compound; space group; theory; field gradient Vzz (Cu) [×10²¹ V/m²]; field gradient's asymmetry (Cu); quadrupole coupling size (Cu) [MHz]; highest NQR line (Cu) [MHz]; field gradient Vzz (Sb) [×10²¹ V/m²]; field gradient's asymmetry (Sb)
Pd8Cu2Sb; C2/m; DFT (r2SCAN); -0.78; 0.15; 4.17; 2.09; -6.50; 0.79